vacant O site in amorphous In–Ga–Zn oxide (In:Ga:Zn = 1:1:2), mean over samples, Fermi level at the conduction band minimum, against ½O₂
functional: r²SCAN
remark: a learned potential made the glass; not checked against measurements
defect formation energy at the lowest-energy site, q = +2: 2.17 eV
defect formation energy at the lowest-energy site, q = 0: 2.65 eV